DFT results

Mg3Y4Ir (P4/mmm) by MS-B86bl => electronic DOS in a window of about ±0.4 eV centered on the Fermi energy 0.790 states/eV per atom